Q: What does DFT-HSE06 give for a neutral Cr vacancy (V_Cr) (site 2 of 4) in Zr₃Cr₈Al (P3m1, trigonal) (36-atom supercell)?
A: The N(E) within ~0.4 eV of EF is 0.685 states/eV per atom.

Task: estimate the DFT-HSE06 result for V₃AsN(110) (Cmcm, orthorhombic) (8.8-Å-thick slab).
Answer: work function φ 3.9 eV

Task: estimate the DFT-PBEsol result for SrGeTeO₆(112̄0) (P312, trigonal) (7.6-Å-thick slab).
Answer: conduction band minimum below the vacuum level 5.3 eV

Q: What does DFT-HSE06 give for Na₃FeSiCO₇ (P2₁/m, monoclinic) (remark: not the ground state)?
A: The maximum site-projected spin moment is 3.941 μB.

Experimentally, CeO2 (Fm-3m) has an electron affinity of 4 eV (from conduction band minimum versus vacuum).
Task: estimate the DFT-PBEsol result for fluorite ceric oxide(311) (9.8-Å-thick slab).
Answer: conduction band minimum below the vacuum level 3.4 eV

Task: estimate the DFT-r2SCAN result for the (110) surface of RuPt5 (P4/mmm) (5.8 Å film).
Answer: calculated electronic band gap 0.0 eV

Task: estimate the DFT (LDA) result for a sheet of HfSHBr (R3m) (1 layer).
Answer: calculated min. direct gap 2.248 eV

Q: What does DFT-PBEsol give for a (100) film of FePt2Ni8 (about 12 Å thick (on the ordered crystal's own axes), with Mn for the outermost Pt)?
A: The N(E) within ~0.2 eV of EF is 1.119 states/eV per atom, the spin polarization P close to the Fermi level is -59.48 % and the maximum site-projected spin moment is 3.793 μB.